Computed values

1. MgZn₄Se₅ (magnesium zinc selenide) (P3m1, #156), free carriers (electrons): HSE06 with spin–orbit coupling maximum power factor divided by relaxation time at room temperature 1.5 ×10¹⁰ W/(m K² s), maximum power factor divided by relaxation time at 600 K 3.7 ×10¹⁰ W/(m K² s)
2. SrAg6F8 (R-3): GW (G0W0@r2SCAN) calculated smallest direct band-gap energy E_g,dir 3.36 eV, calculated fundamental gap including spin–orbit effects 3.18 eV, calculated smallest direct gap including spin–orbit coupling (SOC) 3.28 eV
3. PdPtSb (palladium platinum antimonide) (P4/nmm, #129): r2SCAN meta-GGA platinum electric field gradient (V_zz) 5.04 ×10²¹ V/m², EFG asymmetry parameter η at the Pt site 0.00
4. Nb-Fe-Ru-Pt compound NbFeRuPt (Pmmm, #47): r2SCAN meta-GGA EFG asymmetry parameter η at the Nb site 0.24
5. Ru2Ge3 (P-4c2), on the r2SCAN structure: G0W0@PBE calculated band gap E_g 0.58 eV [experiment: band gap 0.34 eV (high-temperature, thermal gap)]
6. Ba3W2O9 (R-3c), Y on Ba's site, in the growth that favours it most: r2SCAN with HSE06 band edges (remark: further charges may be stable) defect formation enthalpy with the Fermi energy at midgap 1.67 eV
7. Ag₂Ti₄O₉ (silver titanium oxide) (C2/m, #12), oxygen vacancy, 4i Wyckoff site with reduced coordinates (0.48, 0, 0.14): DD-RSH-CAM charge-state transition level (0/-1) under the CBM 1.20 eV
8. Mg-Ag-Au compound Mg₂Ag₅Au (Pbam, #55): r2SCAN meta-GGA magnitude of the Au quadrupole coupling constant 108 MHz, highest nuclear quadrupole resonance frequency of gold 57.3 MHz
9. Ba₄Fe₂PtO₁₀ (barium iron platinum oxide) (Cmce, #64): r2SCAN with spin–orbit coupling magnetic anisotropy energy density 0.40 MJ/m³, magneto-crystalline anisotropy energy E_MCA 0.31 meV per magnetic atom, anisotropy field B_a 2.7 T, magnetic hardness parameter κ 1.89, theoretical maximum energy product 28 kJ/m³
10. SrPtIO₆ (P312, #149): r2SCAN shifted to the HSE06 gap calculated blueshift of the absorption onset from the bandgap 0.05 eV, direct-transition absorption onset at α = 10 × 10⁴ cm⁻¹ 1.39 eV, direct contribution to the absorption coefficient at 589 nm 11 per μm, η_max of an ideal 0.5 μm thick solar cell (direct transitions only) 20.3 %
11. Al7BN8 (Cm), Hf on Al's site, site 4b at 0.34 0.24 0.17, in the growth that favours it most: r2SCAN with HSE06 band edges defect formation enthalpy with the Fermi energy at midgap 1.02 eV
12. Ba₃HfF₁₀ (barium hafnium fluoride) (Cmcm, #63), aluminum substitutional on hafnium, defect formation energy minimized over growth conditions: r2SCAN with HSE06 band edges (remark: further charges may be stable) defect formation enthalpy with the Fermi energy at midgap -0.48 eV
13. Zr-Ru-Ir-Sn compound ZrRuIrSn (I4̄m2, #119), 193Ir Mössbauer effect: r2SCAN meta-GGA quadrupole splitting (QS) at the Ir site 1.25 mm/s, iridium electric field gradient (V_zz) 8.08 ×10²¹ V/m², EFG asymmetry parameter η at the Ir site 0.00
14. BiI₃ (011̄2) [R3̄] with a BaSrTi₂O₆ (110) [I4mm] [perovskite (100)] overlayer: r2SCAN+rVV10 with HSE06 band edges (remark: this method missed its lab check) CBO (BaSrTi₂O₆ relative to BiI₃) -0.25 eV
15. Fe-Pd-Cu compound Fe₂Pd₃Cu₃ (Immm, #71): r2SCAN with spin–orbit coupling Fe orbital moment for magnetization along the b axis 0.042 μ_B, Fe orbital magnetic moment (spin quantization axis along c) 0.064 μ_B
16. PdAu2Bi4 (R-3m), 197Au Mössbauer spectrum: r2SCAN+rVV10 quadrupole splitting (QS) at the Au site -0.38 mm/s, gold electric field gradient (V_zz) -3.63 ×10²¹ V/m², EFG asymmetry parameter η at the Au site 0.00
17. Cd2Re2O7 (Fd-3m): DFT (PBE) net spin moment 0.00 Bohr magnetons per atom
18. CaAu₂Cl₈ (calcium gold chloride) (C2/c, #15): r2SCAN+rVV10 gold electric field gradient (V_zz) 2.61 ×10²¹ V/m², EFG asymmetry parameter η at the Au site 0.70
19. LaCrO4(OH) (P21/c), at 300 K: r2SCAN meta-GGA 90% quantile of the κ_L-weighted phonon frequency distribution for a 100 nm grain size 247 cm^-1
20. SrCu₃Sn₄O₁₂ (strontium copper tin oxide) (Im3̄, #204), at T = 600 K: r2SCAN meta-GGA median phonon mean free path for heat conduction 39 nm, median heat-carrier lifetime 8.2 ps
21. Sr-Ca-Au-Al compound SrCaAuAl (Amm2, #38): r2SCAN meta-GGA gold electric field gradient (V_zz) 24.1 ×10²¹ V/m², EFG asymmetry parameter η at the Au site 0.79, magnitude of the Au quadrupole coupling constant 319 MHz, highest nuclear quadrupole resonance frequency of gold 175 MHz
22. MnRuO₄ (manganese ruthenium oxide) (I4₁md, #109): r2SCAN+U calculated smallest direct band-gap energy E_g,dir 0.48 eV
23. MnPdTiSe₄ (manganese palladium titanium selenide) (Cm, #8): r2SCAN meta-GGA Ti rms displacement from equilibrium along a, ⟨u_a²⟩^(1/2), at 298 K 0.107 Å, square root of the b-axis mean-square displacement of Ti at 298 K 0.098 Å, r.m.s. amplitude of thermal vibration of Ti along the c-axis at T = 298 K 0.093 Å, Se rms displacement from equilibrium along a, ⟨u_a²⟩^(1/2), at 298 K 0.107 Å, square root of the b-axis mean-square displacement of Se at 298 K 0.099 Å, r.m.s. amplitude of thermal vibration of Se along the c-axis at T = 298 K 0.097 Å
24. Sr-Mn-Sn compound SrMnSn (P4/nmm, #129): r2SCAN meta-GGA AFM ordering temperature (T_N) 198 K, MFA critical temperature T_c 549 K, magnon bandwidth W 63 meV, max. magnon speed 18 km/s, minimum magnon velocity v_min 8.9 km/s